When the initial uptake of MoCl5 after the inhibitor benzenethiol (100 Pa; a full layer wherever it stays) on bare Mo(110) versus amorphous Si$_3$N$_4$ with surface densities of 4.3 nm⁻² NH$_2$ and 4.3 nm⁻² NH (precursor at 10 Pa) is calculated with transition-state theory on optB88-vdW//r2SCAN+rVV10 (no better than guessing on published processes) (remark: r2SCAN+rVV10 missed its lab check on sticking probabilities; first steps on ideal surfaces, not a film's selectivity; one patch of a glass that a learned potential made; the limits are for a further step that takes 1 s or no time; the slab has a lower form; this approach missed its lab check on selectivity; uptake on Mo(110) may be too high; uptake on Si3N4 may be too high), the lower bound on log10(r$_{uptake}$ on Mo(110) / r$_{uptake}$ on Si$_3$N$_4$) at 400 °C is 10.4, the lower bound on log10(r$_{uptake}$ on Mo(110) / r$_{uptake}$ on Si$_3$N$_4$) at 550 °C is 9.6, the log10(uptake rate on Mo(110) / uptake rate on Si$_3$N$_4$) at 400 °C, upper limit is 20.4 and the log10(uptake rate on Mo(110) / uptake rate on Si$_3$N$_4$) at 550 °C, upper limit is 17.7.